First-principles data

| crystal | system | method | remark | result |
|---|---|---|---|---|
| clean amorphous HfO2 after replacing O with 2 F at 10.0 nm⁻² | recoil ejection of HfF from the surface, outward-normal kick to the whole HfF group incl. shared ligands, 5 Hf-O, 2 Hf-F and 1 F-Hf bonds to the surface, Hf 3.97 Å below the highest atom, 1.19 nm² cell, 0 K | r2SCAN molecular dynamics | not checked against measurements; may be off, as the trajectory didn't conserve energy well; it probably has to squeeze past another atom; a learned potential made the glass; the threshold for a recoil of one of its atoms alone could be quite different | recoil threshold E_th, Hf removed as HfF2O 21.0 eV |
| clean Al(111) + 4.8 Br/nm² | recoil ejection of AlBr from the surface, kick along the outward normal to the group AlBr as a whole with ligands that it shared with its neighbours, which has 7 Al-Al and 1 Br-Al bonds to the surface and whose Al lies 3.38 Å below the highest atom, 0.83 nm² cell at 0 K | r2SCAN molecular dynamics | this method missed its lab check on differences between elements' cohesive energies; it passes close to another atom; the threshold for a recoil of one of its atoms alone could be quite different | threshold energy for recoil ejection 3.20 eV; threshold recoil energy / frozen-atom removal energy 1.13 |